First-principles data

OH-terminated amorphous WO3 (4.1 groups/nm², a model for natively oxidized W) compared to OH-terminated amorphous HfO2 (6.7 groups/nm²), initial uptake of MoO2Cl2 after the inhibitor acetylacetone (enol) (100 Pa; a full layer wherever it stays), partial pressure of the precursor: 10 Pa by transition-state theory on HSE06-D3(BJ)//r2SCAN+rVV10 (no better than guessing on published processes) (remark: r2SCAN+rVV10 missed its lab check on sticking probabilities; first steps on ideal surfaces, not a film's selectivity; one patch of a glass that a learned potential made; the limits are for a further step that takes 1 s or no time; this approach missed its lab check on selectivity; uptake on HfO2 is rough; uptake on oxidised W is rough) => lower limit of log10 of the uptake rate on oxidised W over that on HfO2 (250 °C) 4.8, upper limit of log10 of the uptake rate on oxidised W over that on HfO2 (250 °C) 6.6